Relaxed structures from a DFT study of interstitial O near the interface of amorphous Al2O3 on bixbyite In2O3(001)

They can include metastable forms and reference structures, such as a clean host or a free molecule. Learned potentials proposed many of the starting structures, and made any amorphous part.

A periodic cell (Al44In48O139, charge +1, net moment 1 μB), relaxed in HSE06:
231
Lattice="10.1571 0 0 0 10.1571 0 0 0 26.5713" pbc="T T T"
O 9.725 3.123 0.079
O 2.132 4.527 0.15
O 3.877 9.328 0.364
O 6.292 3.823 0.749
In 0.199 4.91 1.015
In 2.571 7.77 1.049
In 0.201 9.799 1.093
In 2.764 2.781 1.19
In 5.149 5.539 1.243
In 7.63 7.695 1.194
In 5.237 0.482 1.343
In 8.034 2.586 1.265
O 1.178 6.399 2.15
O 6.325 9.05 2.141
O 9.351 1.176 2.173
O 4.16 4.04 2.274
O 3.927 6.817 2.389
O 8.81 4.133 2.498
O 6.72 6.31 2.518
O 9.075 8.625 2.489
O 1.681 9.155 2.459
O 3.653 1.317 2.572
O 1.385 3.606 2.61
O 6.517 1.639 2.653
In 7.84 0.076 3.398
In 2.626 5.195 3.372
In 10.026 2.692 3.739
In 0.467 7.734 3.697
In 5.521 7.742 3.714
In 4.924 2.669 3.778
In 2.66 0.151 4.038
In 7.782 5.207 4.045
O 6.45 3.664 4.823
O 9.086 6.79 4.814
O 4.004 8.719 4.772
O 8.766 1.271 4.889
O 1.368 1.708 4.862
O 3.66 4.119 4.937
O 1.712 6.346 4.894
O 6.785 9.162 4.879
O 6.324 6.418 5.246
O 1.251 9.106 5.229
O 4.106 1.328 5.29
O 9.209 4.031 5.27
In 7.782 2.694 6.25
In 2.672 7.772 6.242
In 7.75 7.76 6.245
In 5.227 9.965 6.239
In 0.159 0.494 6.259
In 2.705 2.697 6.272
In 5.225 4.893 6.263
In 0.146 5.577 6.258
O 6.346 1.362 7.188
O 1.276 4.048 7.223
O 4.098 6.439 7.206
O 9.179 9.115 7.185
O 1.721 1.282 7.6
O 6.806 4.126 7.564
O 8.735 6.359 7.571
O 6.407 8.753 7.635
O 3.641 9.207 7.555
O 9.124 1.729 7.655
O 4.036 3.671 7.694
O 1.333 6.815 7.656
In 7.755 0.171 8.417
In 2.687 5.25 8.455
In 0.5 2.712 8.785
In 5.583 2.713 8.796
In 4.862 7.8 8.769
In 9.955 7.793 8.78
In 2.683 0.176 9.126
In 7.77 5.256 9.112
O 6.419 6.836 9.842
O 6.801 1.303 9.941
O 4.019 1.747 9.941
O 9.121 3.683 9.881
O 1.332 8.774 9.893
O 8.73 9.224 9.937
O 1.711 4.142 9.995
O 3.638 6.401 9.972
O 6.372 4.083 10.313
O 9.196 6.449 10.337
O 4.089 9.169 10.322
O 1.259 1.38 10.363
In 5.199 0.553 11.328
In 7.794 2.736 11.289
In 0.147 4.904 11.317
In 5.257 5.631 11.293
In 2.684 7.842 11.309
In 7.729 7.81 11.285
In 0.121 10.018 11.307
In 2.68 2.705 11.356
O 4.133 4.069 12.178
O 6.294 9.163 12.219
O 9.184 1.398 12.377
O 1.242 6.455 12.352
O 6.422 1.837 12.62
O 6.806 6.39 12.608
O 9.097 8.793 12.636
O 8.768 4.146 12.653
O 4.032 6.904 12.688
O 1.681 9.219 12.656
O 1.371 3.681 12.769
O 3.62 1.346 12.851
In 7.68 0.163 13.416
In 2.742 5.303 13.398
In 4.93 2.783 13.832
In 0.396 7.773 13.792
In 9.995 2.764 13.927
In 5.512 7.784 13.924
In 7.887 5.341 14.162
In 2.546 0.104 14.272
O 3.91 4.352 14.832
O 8.932 7.008 14.878
O 6.977 8.995 14.855
O 4.159 9.115 14.982
O 1.061 1.45 15.093
O 6.728 3.615 15.054
O 8.676 1.156 15.19
O 5.797 1.316 15.181
O 2.117 6.308 15.247
O 6.136 6.202 15.257
O 9.363 4.186 15.367
O 1.103 8.94 15.423
Al 7.26 2.049 15.774
Al 7.983 8.098 15.917
Al 4.763 0.227 16.053
Al 10.132 0.205 16.088
Al 5.979 4.758 16.205
O 3.332 1.228 16.294
Al 3.087 4.993 16.293
O 1.641 3.925 16.448
Al 0.081 4.806 16.75
Al 1.702 7.357 16.651
Al 1.898 2.135 16.753
O 9.119 9.08 16.895
O 4.626 4.119 17.156
O 0.168 6.534 17.238
O 7.028 7.663 17.335
O 7.438 4.903 17.354
O 0.601 1.119 17.535
O 7.326 2.118 17.541
O 5.626 10.012 17.512
O 3.027 6.266 17.587
O 1.421 8.574 17.977
Al 9.824 8.133 18.309
Al 7.999 3.536 18.398
O 9.776 3.992 18.369
Al 7.428 6.331 18.36
O 2.403 2.82 18.526
Al 5.856 8.462 18.452
Al 4.127 3.239 18.585
Al 6.52 0.891 18.692
O 4.178 8.239 18.938
O 5.913 6.505 19.209
Al 0.715 0.719 19.267
Al 3.799 6.43 19.276
Al 2.563 8.762 19.275
O 4.99 1.846 19.372
O 8.741 6.968 19.403
Al 1.072 3.59 19.465
O 6.82 9.444 19.551
O 9.72 9.522 19.602
O 6.895 3.945 19.693
O 4.178 4.591 19.705
O 2.408 0.282 19.764
O 7.691 1.468 20.023
O 2.192 7.257 20.098
O 0.252 2.182 20.202
O 1.793 4.712 20.638
Al 5.87 5.291 20.583
Al 8.217 9.88 20.627
Al 3.902 1.011 20.751
Al 6.474 2.578 20.888
O 4.366 6.355 21.185
Al 8.467 6.819 21.203
Al 1.525 6.316 21.412
O 3.064 2.418 21.526
Al 3.593 4.212 21.475
Al 9.28 2.295 21.625
O 5.526 1.202 21.695
O 7.192 5.758 21.697
O 5.412 3.929 21.763
O 7.873 8.418 21.772
O 3.701 9.491 21.757
O 9.969 6.167 21.916
O 9.139 0.555 22.028
O 7.76 3.016 22.057
Al 3.96 7.739 22.161
O 0.193 3.38 22.597
O 2.323 7.3 22.715
Al 1.883 2.787 22.917
O 1.47 0.909 22.989
Al 6.83 4.224 23.062
O 2.814 4.434 23.071
Al 2.916 10.108 23.203
Al 9.908 4.984 23.335
Al 6.964 8.358 23.314
Al 10.124 0.05 23.398
Al 5.685 1.157 23.427
O 5.223 7.848 23.461
O 8.338 4.77 24.047
O 0.078 8.545 23.961
O 6.894 10.047 23.988
O 4.1 0.846 24.139
O 6.161 2.679 24.1
O 5.925 5.371 24.181
O 0.869 5.801 24.47
O 7.865 7.402 24.461
Al 1.734 7.565 24.465
O 2.56 9.188 24.615
O 1.729 2.985 24.692
O 9.481 1.038 24.787
Al 4.92 6.651 24.822
Al 2.477 4.759 24.931
O 3.2 6.593 25.199
Al 7.453 5.776 25.275
Al 7.898 0.411 25.375
Al 9.404 7.805 25.41
Al 0.52 2.137 25.604
O 4.385 4.314 25.571
Al 3.24 0.333 25.757
Al 5.618 2.9 25.762
O 7.146 4.08 26.149
O 6.008 6.735 26.301
O 0.895 8.009 26.304
O 8.58 9.207 26.341
O 6.885 1.381 26.422
O 1.612 1.02 26.546
O 4.266 1.826 26.492
O 8.806 6.375 26.522

A periodic cell (Al44In48O139, charge +1, net moment 1 μB), relaxed in HSE06:
231
Lattice="10.1571 0 0 0 10.1571 0 0 0 26.5713" pbc="T T T"
O 1.576 1.09 0
O 1.755 4.472 0.125
O 6.466 3.91 0.233
O 3.926 9.47 0.274
In 9.925 4.812 0.898
In 2.815 7.832 0.853
In 0.214 9.741 1.104
In 7.811 2.549 1.179
In 7.605 7.732 1.153
In 5.277 0.517 1.28
In 2.704 2.726 1.266
In 5.378 5.386 1.251
O 1.813 6.15 1.723
O 9.326 1.175 2.111
O 0.464 6.374 2.083
O 6.313 9.054 2.148
O 4.195 3.98 2.244
O 4.138 6.793 2.305
O 1.735 9.029 2.425
O 8.692 4.006 2.479
O 6.866 6.284 2.506
O 9.054 8.648 2.513
O 3.658 1.269 2.562
O 1.392 3.598 2.647
O 6.481 1.648 2.672
In 7.83 0.077 3.375
In 2.754 5.139 3.394
In 10.007 2.633 3.677
In 5.549 7.717 3.681
In 0.431 7.794 3.745
In 4.931 2.621 3.798
In 2.678 0.099 4.017
In 7.812 5.181 4.063
O 1.373 1.669 4.838
O 6.458 3.643 4.835
O 1.732 6.35 4.778
O 9.104 6.778 4.85
O 4.02 8.687 4.769
O 8.767 1.248 4.878
O 6.795 9.145 4.878
O 3.697 4.08 4.954
O 9.232 4.006 5.241
O 6.338 6.394 5.233
O 1.266 9.096 5.24
O 4.107 1.293 5.29
In 7.797 2.672 6.241
In 0.164 5.553 6.231
In 2.701 7.743 6.217
In 7.752 7.744 6.249
In 5.243 9.936 6.232
In 0.164 0.489 6.252
In 2.707 2.658 6.266
In 5.258 4.87 6.275
O 6.357 1.34 7.184
O 1.292 4.03 7.205
O 4.112 6.413 7.196
O 9.19 9.104 7.18
O 1.726 1.265 7.6
O 6.828 4.104 7.569
O 8.751 6.338 7.571
O 1.348 6.793 7.607
O 6.418 8.732 7.64
O 3.651 9.182 7.551
O 9.135 1.719 7.65
O 4.048 3.644 7.689
In 7.766 0.155 8.416
In 2.702 5.228 8.444
In 0.509 2.699 8.784
In 5.596 2.693 8.795
In 4.868 7.784 8.771
In 9.969 7.774 8.764
In 2.694 0.157 9.122
In 7.785 5.242 9.115
O 6.428 6.822 9.843
O 6.812 1.288 9.942
O 4.028 1.732 9.941
O 9.134 3.669 9.884
O 1.342 8.751 9.881
O 8.744 9.208 9.932
O 1.72 4.128 9.985
O 3.643 6.386 9.964
O 6.381 4.07 10.312
O 9.211 6.438 10.334
O 4.097 9.155 10.322
O 1.27 1.364 10.359
In 5.206 0.543 11.33
In 7.803 2.725 11.291
In 0.158 4.893 11.318
In 5.267 5.62 11.293
In 2.691 7.829 11.308
In 7.74 7.8 11.283
In 0.129 10.005 11.303
In 2.689 2.694 11.354
O 4.14 4.061 12.178
O 6.305 9.155 12.219
O 9.194 1.389 12.377
O 1.25 6.446 12.356
O 6.429 1.831 12.621
O 6.816 6.383 12.608
O 9.106 8.784 12.635
O 8.775 4.139 12.656
O 4.042 6.896 12.685
O 1.69 9.211 12.652
O 1.379 3.674 12.764
O 3.628 1.341 12.851
In 7.691 0.158 13.416
In 2.75 5.297 13.402
In 4.937 2.78 13.835
In 0.405 7.769 13.797
In 10.001 2.763 13.93
In 5.519 7.782 13.925
In 7.895 5.34 14.165
In 2.549 0.102 14.271
O 3.912 4.346 14.835
O 8.937 7.008 14.882
O 6.984 8.996 14.856
O 4.167 9.118 14.981
O 1.068 1.453 15.094
O 6.736 3.618 15.062
O 8.682 1.159 15.193
O 5.804 1.32 15.185
O 6.141 6.202 15.258
O 2.132 6.314 15.252
O 9.373 4.191 15.37
O 1.109 8.945 15.422
Al 7.267 2.051 15.78
Al 7.988 8.101 15.921
Al 4.766 0.233 16.054
Al 10.14 0.209 16.092
Al 5.99 4.762 16.215
O 3.337 1.233 16.296
Al 3.096 4.997 16.299
O 1.648 3.931 16.453
Al 1.714 7.359 16.661
Al 1.905 2.142 16.757
Al 0.088 4.812 16.755
O 9.126 9.084 16.897
O 4.635 4.124 17.161
O 0.179 6.54 17.242
O 7.026 7.67 17.336
O 7.443 4.913 17.367
O 0.609 1.125 17.539
O 7.333 2.127 17.549
O 5.626 10.027 17.516
O 3.033 6.269 17.598
O 1.433 8.585 17.98
Al 9.834 8.144 18.314
Al 8.006 3.546 18.408
O 9.783 4.004 18.375
Al 7.435 6.346 18.37
O 2.41 2.832 18.534
Al 5.858 8.475 18.454
Al 4.134 3.25 18.595
Al 6.522 0.906 18.698
O 4.183 8.247 18.94
O 5.926 6.519 19.229
Al 0.719 0.731 19.273
Al 3.801 6.441 19.291
Al 2.572 8.778 19.283
O 4.994 1.856 19.39
O 8.75 6.988 19.404
Al 1.081 3.607 19.474
O 6.821 9.461 19.547
O 9.722 9.534 19.604
O 6.903 3.945 19.708
O 4.189 4.602 19.712
O 2.413 0.296 19.782
O 7.692 1.48 20.04
O 2.192 7.279 20.107
O 0.255 2.196 20.202
O 1.804 4.736 20.645
Al 5.883 5.3 20.596
Al 8.211 9.885 20.631
Al 3.914 1.036 20.77
Al 6.473 2.589 20.907
O 4.358 6.362 21.197
Al 8.473 6.847 21.207
Al 1.538 6.345 21.426
O 3.064 2.446 21.542
Al 3.599 4.24 21.483
Al 9.278 2.298 21.619
O 5.525 1.242 21.737
O 7.234 5.742 21.685
O 5.419 3.95 21.782
O 7.831 8.431 21.766
O 3.716 9.509 21.778
O 9.979 6.197 21.917
O 9.15 0.556 22.015
O 7.755 2.991 22.1
Al 3.979 7.743 22.209
O 0.188 3.407 22.579
O 2.34 7.316 22.743
Al 1.869 2.824 22.929
O 1.456 0.969 22.997
Al 6.876 4.241 23.075
O 2.792 4.464 23.086
Al 2.92 0.019 23.189
Al 9.918 5.01 23.326
Al 6.89 8.354 23.31
Al 10.129 0.053 23.381
Al 5.696 1.226 23.479
O 5.19 7.772 23.515
O 0.115 8.551 23.921
O 6.855 10.054 23.978
O 4.068 0.964 24.119
O 8.389 4.753 24.097
O 6.123 2.759 24.191
O 6.063 5.398 24.154
O 7.93 7.46 24.387
O 0.86 5.86 24.462
Al 1.733 7.675 24.468
O 2.522 9.312 24.618
O 1.64 3.056 24.736
O 9.452 0.972 24.78
Al 2.408 4.841 24.93
Al 4.831 6.378 24.918
Al 7.459 5.896 25.157
O 3.121 6.784 25.331
Al 7.885 0.301 25.386
Al 9.451 7.792 25.375
Al 0.43 2.117 25.59
O 4.139 4.616 25.581
Al 3.218 0.475 25.722
Al 5.267 3.247 25.652
O 6.044 6.729 26.278
O 0.888 8.059 26.302
O 8.602 9.117 26.333
O 8.746 6.332 26.446
O 6.889 1.096 26.531
O 4.181 1.978 26.462
O 9.476 3.062 26.509

A periodic cell (Al44In48O139), relaxed in HSE06:
231
Lattice="10.1571 0 0 0 10.1571 0 0 0 26.5713" pbc="T T T"
O 9.588 3.209 0.009
O 2.012 4.42 0.131
O 6.458 3.914 0.203
O 3.867 9.437 0.332
In 0.208 5.104 0.748
In 2.707 7.738 0.932
In 7.865 2.565 1.04
In 0.214 9.774 1.085
In 2.698 2.748 1.237
In 7.628 7.665 1.182
In 5.263 0.509 1.268
In 5.355 5.374 1.262
O 9.299 1.174 2.083
O 1.314 6.436 2.054
O 6.33 9.044 2.125
O 4.181 3.997 2.239
O 4.037 6.76 2.317
O 1.717 9.136 2.418
O 9.149 5.044 2.458
O 9.085 8.591 2.467
O 3.662 1.297 2.557
O 6.484 1.664 2.623
O 6.745 6.303 2.571
O 1.386 3.556 2.675
O 8.435 3.793 2.674
In 7.825 0.086 3.33
In 2.636 5.196 3.293
In 0.499 7.691 3.625
In 10.011 2.62 3.703
In 5.5 7.743 3.667
In 4.924 2.658 3.764
In 2.659 0.128 3.998
In 7.758 5.296 4.18
O 4.003 8.712 4.765
O 8.755 1.249 4.872
O 1.359 1.671 4.862
O 6.415 3.682 4.865
O 3.647 4.123 4.914
O 1.722 6.332 4.857
O 9.114 6.86 4.876
O 6.78 9.183 4.86
O 1.249 9.087 5.206
O 4.098 1.326 5.283
O 9.203 4.045 5.269
O 6.297 6.462 5.295
In 0.162 0.476 6.236
In 2.691 2.699 6.235
In 7.78 2.695 6.227
In 0.155 5.589 6.236
In 2.665 7.767 6.21
In 7.753 7.809 6.246
In 5.227 9.967 6.213
In 5.198 4.889 6.256
O 6.344 1.365 7.186
O 1.273 4.051 7.217
O 4.082 6.437 7.209
O 9.185 9.134 7.209
O 3.638 9.201 7.546
O 1.717 1.285 7.596
O 9.121 1.735 7.641
O 6.799 4.127 7.572
O 8.73 6.372 7.581
O 1.332 6.818 7.647
O 6.405 8.772 7.642
O 4.021 3.665 7.69
In 7.757 0.185 8.414
In 2.678 5.25 8.443
In 0.497 2.712 8.766
In 5.58 2.715 8.779
In 4.856 7.801 8.752
In 9.951 7.789 8.774
In 2.682 0.174 9.109
In 7.766 5.257 9.101
O 6.41 6.84 9.842
O 6.798 1.306 9.944
O 4.02 1.746 9.939
O 9.122 3.681 9.88
O 1.328 8.771 9.893
O 8.724 9.227 9.944
O 1.708 4.142 9.993
O 3.631 6.399 9.971
O 6.37 4.084 10.315
O 9.192 6.449 10.345
O 4.085 9.169 10.319
O 1.256 1.379 10.36
In 5.198 0.552 11.319
In 2.679 2.703 11.346
In 7.79 2.736 11.283
In 0.145 4.9 11.31
In 5.251 5.63 11.284
In 2.683 7.84 11.303
In 7.725 7.81 11.279
In 0.118 10.017 11.3
O 4.131 4.066 12.176
O 6.29 9.162 12.222
O 9.181 1.395 12.378
O 1.24 6.45 12.358
O 6.422 1.835 12.622
O 6.802 6.389 12.61
O 9.095 8.793 12.638
O 8.765 4.142 12.652
O 4.029 6.9 12.688
O 1.68 9.215 12.655
O 3.619 1.341 12.849
O 1.369 3.676 12.765
In 7.678 0.158 13.416
In 2.742 5.297 13.397
In 4.928 2.775 13.832
In 0.395 7.774 13.791
In 9.996 2.758 13.921
In 5.515 7.775 13.922
In 7.884 5.336 14.159
In 2.55 0.098 14.27
O 3.895 4.328 14.828
O 8.931 7.001 14.875
O 6.981 8.985 14.858
O 4.163 9.103 14.978
O 1.061 1.443 15.088
O 6.73 3.606 15.063
O 8.677 1.146 15.192
O 5.799 1.304 15.182
O 6.133 6.188 15.26
O 2.138 6.302 15.256
O 9.362 4.18 15.36
O 1.108 8.934 15.424
Al 7.261 2.038 15.775
Al 7.988 8.09 15.922
Al 4.768 0.21 16.055
Al 10.138 0.195 16.086
Al 5.996 4.751 16.222
O 3.334 1.213 16.281
Al 3.09 4.977 16.296
O 1.638 3.913 16.44
Al 1.904 2.124 16.749
Al 0.079 4.792 16.747
Al 1.709 7.335 16.666
O 9.128 9.07 16.896
O 4.634 4.104 17.151
O 0.167 6.52 17.229
O 7.042 7.648 17.342
O 7.448 4.896 17.367
O 0.613 1.101 17.531
O 7.327 2.104 17.542
O 5.624 9.991 17.516
O 3.014 6.236 17.607
O 1.433 8.551 17.992
Al 9.833 8.127 18.319
Al 8.002 3.517 18.405
O 9.776 3.976 18.359
Al 7.458 6.326 18.378
O 2.413 2.81 18.511
Al 5.858 8.434 18.467
Al 4.136 3.228 18.587
Al 6.519 0.878 18.697
O 4.175 8.208 18.935
O 5.951 6.513 19.234
Al 0.723 0.705 19.265
Al 3.769 6.411 19.306
Al 2.569 8.747 19.302
O 4.993 1.828 19.371
O 8.776 6.963 19.41
Al 1.079 3.582 19.453
O 6.817 9.439 19.55
O 9.72 9.517 19.599
O 6.894 3.921 19.695
O 4.197 4.583 19.697
O 2.417 0.273 19.764
O 7.693 1.462 20.03
O 2.191 7.258 20.142
O 0.252 2.171 20.18
O 1.804 4.722 20.589
Al 5.893 5.29 20.595
Al 8.213 9.86 20.637
Al 3.918 1.001 20.761
Al 6.47 2.574 20.904
O 4.362 6.344 21.187
Al 8.508 6.818 21.222
O 3.072 2.423 21.493
Al 3.606 4.206 21.463
Al 1.574 6.289 21.473
Al 9.266 2.273 21.597
O 5.526 1.221 21.722
O 7.263 5.71 21.662
O 5.42 3.936 21.772
O 7.844 8.4 21.756
O 3.717 9.481 21.761
O 10.008 6.168 21.949
O 9.138 0.539 22.017
O 7.753 2.977 22.084
Al 3.987 7.721 22.214
O 0.178 3.382 22.532
O 2.362 7.285 22.782
O 1.466 0.916 22.898
Al 1.851 2.776 22.858
O 2.734 4.454 23.009
Al 6.897 4.229 23.076
Al 2.922 10.142 23.186
Al 9.954 4.965 23.348
Al 6.895 8.335 23.301
Al 10.144 0.057 23.386
Al 5.702 1.202 23.468
O 5.199 7.771 23.499
O 0.118 8.55 23.916
O 6.877 10.042 23.949
O 4.084 0.918 24.109
O 8.417 4.724 24.104
O 6.118 5.434 24.115
O 6.146 2.741 24.163
O 7.934 7.456 24.379
O 0.903 5.776 24.511
Al 1.769 7.641 24.525
O 1.66 2.956 24.633
O 2.497 9.311 24.623
O 9.467 1.015 24.782
Al 4.838 6.332 24.925
Al 2.417 4.682 24.953
Al 7.494 5.884 25.164
Al 7.899 0.303 25.358
O 4.193 4.578 25.409
O 3.174 6.824 25.409
Al 9.434 7.832 25.361
Al 0.448 2.177 25.623
Al 5.281 3.204 25.629
Al 3.209 0.436 25.743
O 6.077 6.678 26.292
O 0.878 8.014 26.281
O 8.606 9.141 26.326
O 4.194 1.949 26.438
O 8.808 6.377 26.424
O 6.881 1.11 26.473
O 1.562 1.084 26.565

A periodic cell (Al44In48O139, charge -1, net moment 1 μB), relaxed in HSE06:
231
Lattice="10.1571 0 0 0 10.1571 0 0 0 26.5713" pbc="T T T"
O 6.39 3.928 0.194
O 1.912 4.426 0.243
O 3.897 9.477 0.333
In 2.737 7.796 0.937
In 7.842 2.633 1.103
In 0.078 4.866 1.14
In 0.254 9.869 1.093
In 5.328 0.483 1.264
In 2.733 2.779 1.267
In 5.398 5.442 1.269
In 7.937 7.63 1.369
O 9.342 1.263 2.072
O 1.485 6.463 2.102
O 6.426 9.019 2.13
O 4.209 4.043 2.251
O 4.088 6.808 2.341
O 9.466 6.285 2.43
O 1.76 9.174 2.412
O 3.679 1.328 2.558
O 6.471 1.659 2.643
O 8.621 3.88 2.568
O 6.804 6.297 2.567
O 9.168 8.847 2.61
O 1.366 3.659 2.694
In 7.835 0.151 3.36
In 2.724 5.236 3.352
In 9.98 2.646 3.686
In 0.495 7.715 3.654
In 5.565 7.766 3.673
In 4.951 2.673 3.769
In 2.679 0.143 3.999
In 7.919 5.249 4.043
O 1.366 1.701 4.846
O 6.466 3.685 4.846
O 4.033 8.723 4.771
O 8.763 1.275 4.906
O 3.689 4.131 4.932
O 1.749 6.347 4.892
O 6.796 9.209 4.892
O 9.142 6.873 4.975
O 1.283 9.109 5.226
O 4.112 1.338 5.29
O 9.246 4.052 5.297
O 6.36 6.447 5.252
In 0.173 0.489 6.229
In 2.704 2.707 6.231
In 7.799 2.718 6.233
In 5.264 4.909 6.233
In 2.692 7.777 6.213
In 5.243 9.974 6.215
In 0.173 5.606 6.266
In 7.755 7.793 6.259
O 6.358 1.37 7.197
O 1.296 4.056 7.228
O 4.12 6.44 7.207
O 9.201 9.143 7.223
O 1.731 1.29 7.597
O 6.816 4.13 7.583
O 8.745 6.375 7.633
O 3.657 9.206 7.558
O 9.134 1.744 7.655
O 4.045 3.671 7.683
O 1.362 6.826 7.673
O 6.42 8.771 7.66
In 7.774 0.187 8.412
In 2.707 5.245 8.435
In 0.512 2.714 8.765
In 5.587 2.711 8.772
In 4.87 7.8 8.755
In 9.96 7.791 8.781
In 2.687 0.17 9.108
In 7.777 5.252 9.119
O 4.027 1.738 9.937
O 9.13 3.671 9.887
O 6.415 6.831 9.854
O 1.335 8.77 9.903
O 6.801 1.296 9.952
O 1.723 4.138 9.994
O 3.641 6.393 9.972
O 8.729 9.226 9.956
O 6.375 4.072 10.319
O 4.089 9.16 10.327
O 1.261 1.371 10.364
O 9.199 6.447 10.374
In 5.202 0.542 11.321
In 2.686 2.692 11.342
In 7.787 2.72 11.285
In 0.147 4.885 11.308
In 5.25 5.615 11.281
In 2.687 7.829 11.303
In 7.729 7.803 11.283
In 0.123 10.009 11.306
O 4.138 4.047 12.173
O 6.29 9.148 12.229
O 9.176 1.379 12.381
O 1.242 6.435 12.356
O 6.422 1.818 12.64
O 8.754 4.126 12.643
O 6.796 6.379 12.609
O 9.096 8.786 12.645
O 4.028 6.88 12.687
O 1.679 9.194 12.662
O 3.62 1.314 12.845
O 1.359 3.656 12.753
In 7.674 0.135 13.428
In 2.739 5.277 13.383
In 0.389 7.751 13.789
In 4.915 2.736 13.853
In 9.991 2.735 13.91
In 5.518 7.75 13.924
In 7.862 5.312 14.146
In 2.559 0.064 14.276
O 3.815 4.245 14.811
O 8.91 6.984 14.853
O 6.98 8.959 14.874
O 4.162 9.05 14.976
O 1.048 1.405 15.067
O 6.706 3.571 15.083
O 8.667 1.122 15.199
O 5.787 1.248 15.206
O 6.103 6.143 15.245
O 2.137 6.277 15.247
O 9.328 4.157 15.325
O 1.099 8.898 15.431
Al 7.241 2 15.782
Al 7.995 8.067 15.94
Al 4.768 0.134 16.08
Al 10.132 0.167 16.081
O 3.326 1.152 16.243
Al 6.014 4.738 16.25
Al 3.043 4.921 16.28
O 1.587 3.859 16.404
Al 1.905 2.081 16.714
Al 0.04 4.763 16.71
Al 1.66 7.284 16.667
O 9.134 9.054 16.909
O 4.619 4.088 17.117
O 0.097 6.492 17.181
O 7.058 7.603 17.348
O 7.45 4.874 17.385
O 0.626 1.067 17.517
O 7.289 2.053 17.547
O 2.837 6.111 17.632
O 5.559 9.889 17.574
O 1.452 8.483 18.02
O 9.745 3.924 18.297
O 2.437 2.768 18.45
Al 7.981 3.467 18.4
Al 7.582 6.32 18.392
Al 9.852 8.136 18.352
Al 4.157 3.191 18.555
Al 5.839 8.287 18.568
Al 6.493 0.807 18.709
O 4.127 7.99 18.967
Al 0.75 0.703 19.259
Al 1.081 3.586 19.333
Al 2.59 8.709 19.349
O 4.993 1.799 19.367
Al 3.319 6.199 19.399
O 6.191 6.584 19.374
O 8.892 6.955 19.433
O 4.268 4.552 19.649
O 6.809 9.402 19.578
O 9.73 9.539 19.588
O 2.445 0.262 19.744
O 6.911 3.892 19.702
O 7.701 1.436 20.029
O 0.287 2.191 20.147
O 1.853 4.902 20.198
O 2.102 7.331 20.31
Al 5.932 5.31 20.578
Al 8.229 9.833 20.642
Al 3.92 1.008 20.774
Al 6.479 2.561 20.908
O 4.271 6.254 21.195
Al 8.559 6.788 21.245
Al 3.695 4.233 21.41
O 3.09 2.476 21.488
Al 9.253 2.262 21.552
Al 1.658 6.159 21.642
O 5.526 1.225 21.729
O 7.307 5.67 21.687
O 5.445 3.939 21.767
O 7.884 8.38 21.763
O 3.715 9.505 21.756
O 9.178 0.533 21.999
O 10.045 6.12 21.983
O 7.747 2.939 22.095
Al 3.972 7.719 22.176
O 0.133 3.392 22.475
O 2.473 4.666 22.634
Al 1.81 2.855 22.792
O 1.493 0.968 22.928
O 2.397 7.349 22.864
Al 6.931 4.237 23.077
Al 2.936 10.151 23.206
Al 6.911 8.344 23.303
Al 0.004 0.084 23.4
Al 9.95 4.958 23.389
O 5.21 7.774 23.438
Al 5.735 1.207 23.479
O 0.124 8.582 23.952
O 6.911 10.053 23.967
O 4.111 0.929 24.111
O 8.408 4.724 24.125
O 6.104 5.421 24.1
O 6.15 2.752 24.163
O 7.937 7.469 24.383
O 0.879 5.849 24.524
O 1.633 3.14 24.563
Al 1.758 7.701 24.558
O 2.512 9.354 24.662
O 9.491 1.052 24.78
Al 4.804 6.306 24.892
O 4.078 4.549 25.238
Al 2.301 4.841 25.154
Al 7.461 5.912 25.184
Al 7.939 0.309 25.397
Al 9.439 7.806 25.396
O 3.132 6.794 25.455
Al 0.468 2.259 25.583
Al 5.237 3.246 25.588
Al 3.24 0.489 25.752
O 5.986 6.656 26.238
O 0.896 8.068 26.321
O 4.207 1.984 26.44
O 8.77 6.363 26.414
O 8.663 9.156 26.366
O 6.925 1.127 26.51
O 1.6 1.179 26.527
O 9.555 3.221 26.542
